Simulation summary

With MACE-MPA-0+D3(BJ) (machine-learned potential), we obtain for ordered LiGaSe0.5Te1.5 (space group C2, no. 5) a bulk modulus of 36 GPa.

With MACE-MPA-0 (machine-learned potential), we obtain for CaNiRuGe2 (space group I-4m2, no. 119) a bulk modulus of 90 GPa.

With PET-OMat-S (machine-learned potential), we obtain for SrMgRh4 (space group F-43m) a bulk modulus of 129 GPa.

With PBEsol, we obtain for Co2C (dicobalt carbide) (space group Pnnm, no. 58) a bulk modulus of 289 GPa.

With PBEsol, we obtain for Sc2Au2Zn3 (space group C2/m) a bulk modulus of 110 GPa.

With PBEsol, we obtain for MgAg2GeS4 (space group Pmn21, no. 31) a bulk modulus of 61 GPa.

Calculations on CoNiCu3 (space group Cm, no. 8) with EAM (force field) yield a bulk modulus of 135 GPa.

Calculations on KMgSbBr4Cl2 (space group C2, no. 5) with PBEsol yield a bulk modulus of 14 GPa.

Calculations on Fe3Co3Ni2 (space group Fmmm, no. 69) with EAM (force field) yield a bulk modulus of 152 GPa.

With MACE-MPA-0 (machine-learned potential), we obtain for Ti3GaO (space group Cmcm, no. 63) a bulk modulus of 164 GPa.

With WC, we obtain for ScAu3 (space group Pmmn, no. 59) a bulk modulus of 147 GPa.

With PET-MAD-S 1.6 (machine-learned potential), we obtain for Nb3VRh4In2 (space group Amm2, no. 38) a bulk modulus of 168 GPa.

With PBEsol, we obtain for VSnO4 (space group Cmmm, no. 65) a bulk modulus of 221 GPa.

Calculations on ordered LiBa0.5Ca0.5P (space group C2/m, no. 12) with SevenNet-0 (machine-learned potential) yield a bulk modulus of 48 GPa.

With PET-MAD-S 1.6 (machine-learned potential), we obtain for NbMoPd4 (space group Pmmm, no. 47) a bulk modulus of 194 GPa.

With r²SCAN, we obtain for NbV5C4 (space group P4/m) a bulk modulus of 288 GPa.